| Compound | Space group | System | Functional | net magnetic moment of the simulation cell (spin only) [μB] | Largest atomic spin magnetic moment [μB] |
|---|---|---|---|---|---|
| Li2PNO2 | Cmc21 | Sn substituting for P, 1 in 6 | PBEsol | 1 | 0.186 |